Simulation summary

low-density amorphous InGaZnO4 (5.53 g/cm³), O atom (bonded to 1 In, 1 Ga and 2 Zn at 2.00 to 2.15 Å), melt-quench model no. 5, without defects; LAK on r²SCAN geometries (remark: such values missed their lab check; a learned potential made the glass); ¹⁷O quadrupole coupling constant (C_Q): 2.49 MHz
the aqueous cleavage of the Ti-O bond of Ti(OH)3-OTi(OH)3 (a cluster model of TiO2) by H2PO4⁻, 3 further explicit waters, etchant at 1 mol/L, a path on which the metal first binds the new group; ωB97M-V/SMD//B3LYP-D4 (remark: this method missed its lab check; includes the metal's uptake of water; the metal may hold too few waters; forms with a further bridge, which can be much lower, were left out); Gibbs free energy at 25 °C of the 3rd intermediate (bond uncleaved, newly coordinated non-aqua ligand on the metal) minus that of the isolated reactants: -18.0 kJ mol⁻¹; fourth transition-state free energy with respect to infinitely separated reactants (titanium–oxygen bond cleavage, 25 °C): 8.0 kJ mol⁻¹; Gibbs energy of the fourth intermediate relative to the separated reactants (with the bond whole and a new group other than water on the metal, 25 °C): 3.6 kJ/mol; Gibbs energy change from the separated reactants to the fifth transition state (Ti–O bond rupture) at 25 °C: 8.8 kJ mol⁻¹; ΔG_PC relative to isolated reactants (T = 25 °C): 1.6 kJ mol⁻¹
OH-terminated amorphous Al2O3 (7.2 OH nm⁻²), reaction MoF6 → MoF5* + F* at a full inhibitor layer of acetic acid (bound by AcOH + OH* → C2H3O2* + H2O; 5.4 per nm²), less one molecule per cell,, 10 Pa gas pressure, 1.11 nm² cell; transition-state theory on r²SCAN+rVV10 (remark: not checked against measurements; one patch of a glass that a learned potential made; the reference layer relaxed to a lower form; the slab has a lower form; with estimated vibrations); log₁₀ of the Arrhenius prefactor for the surface reaction starting from the adsorbed state, in s⁻¹, at 400 °C: 10.3; log10(k/s⁻¹) from the adsorbed state at 400 °C: -0.7
the gas-phase dissociative ionization e⁻ + LaCp → La + Cp⁺ + 2 e⁻; r²SCAN-D4//ωB97X-D3(BJ) (remark: not checked against measurements; a ground state's spin is unsure; an atom's spin-orbit lowering may be too small); thermochemical threshold at 0 K: 12.18 eV
C2H5* → CH3* + CH2* on Ru(10-15); RPBE//rev-vdW-DF2; E_a from the adsorbed reactant: 1.03 eV
barium-doped HfO2 in the polar Pca2_1 phase, Ba on 3.12% of cation sites with compensating V_O on 1.56% of O sites, (111)-oriented film at +3% biaxial strain, single Hf31BaO63 special quasirandom structure, lowest unconstrained polarization-switching path found for 32 formula units; PBEsol (remark: not checked against measurements; the path passes a structure below both polar states); ΔE_sw (switching barrier): 9.8 meV per formula unit
gas-phase protolytic ligand exchange between TiF4 and HN(CH3)2 forming Ti(N(CH3)2)F3 and HF; transition-state theory with Eckart tunneling on PW6B95-D3(BJ)//ωB97X-D3(BJ) (remark: the same calculation in ωB97M-V missed its lab check on rates); base-10 logarithm of the limiting high-pressure rate constant k_∞ in cm³ molecule⁻¹ s⁻¹ at 100 °C: -22.7; base-10 logarithm of the limiting high-pressure rate constant k_∞ in cm³ molecule⁻¹ s⁻¹ at 200 °C: -20.8; base-10 logarithm of the limiting high-pressure rate constant k_∞ in cm³ molecule⁻¹ s⁻¹ at 300 °C: -19.5; base-10 logarithm of the limiting high-pressure rate constant k_∞ in cm³ molecule⁻¹ s⁻¹ at 400 °C: -18.6
Ti2AlN in P63/mmc; r2SCAN; clamped-ion bulk modulus under uniform strain: 186 GPa
aqueous cleavage of the Si-O bond of Si(OSi(OH)3)F2-OSi(OH)3 (a cluster model of SiO2) by water, pure water, 3 explicit water molecules added, via the associative pathway; LC-ωPBE-D3(BJ)/SMD//B3LYP-D4 (remark: this method missed its lab check); ΔG_RC relative to isolated reactants (T = 25 °C): -1.2 kJ mol⁻¹; ΔG_TS1 relative to the sum of the isolated reactants (Si–O bond making, T = 25 °C): 22.3 kJ mol⁻¹; Gibbs free energy of the first intermediate (adduct) relative to the separated reactants at 25 °C: 21.0 kJ mol⁻¹; ΔG(IM2) relative to isolated reactants (adduct, T = 25 °C): 28.0 kJ mol⁻¹; relative Gibbs energy of TS3 (Si-O scission and H transfer, 25 °C, separated reactants = 0): 36.8 kJ mol⁻¹; ΔG_PC relative to isolated reactants (T = 25 °C): 10.5 kJ mol⁻¹
loss of neutral PH3 on electron ionization of gas-phase Rh(PH3) to leave Rh⁺ and 2 free electrons; CCSD(T)//ωB97X-D3(BJ) (remark: not checked against measurements; an atom's spin-orbit lowering may be too small); thermochemical threshold at 0 K: 9.27 eV
the gas-phase oxidative addition RhCp(CO) + CH4 → RhH(CH3)Cp(CO); r²SCAN-D4//ωB97X-D3(BJ) (remark: the same calculation in ωB97M-V missed its lab check on activation energies); TS enthalpy at 298 K relative to separated reactants (singlet pathway, step 2 of 2): -44.9 kJ mol⁻¹
amorphous In-Ga-Zn-O (In:Ga:Zn = 1:1:4), O atom (bonded to 1 Ga and 2 Zn; 3.02 Å from the defect) at an O vacancy (charge +2; the missing O was bonded to 2 Ga and 1 Zn; nearest metals Zn at 2.6 Å, Ga at 3.0 Å, Zn at 3.1 Å, Ga at 3.1 Å and In at 3.1 Å); LAK on r²SCAN geometries (remark: such values missed their lab check; a learned potential made the glass; includes a lasting rearrangement of the glass); ¹⁷O quadrupole coupling constant (C_Q): 4.55 MHz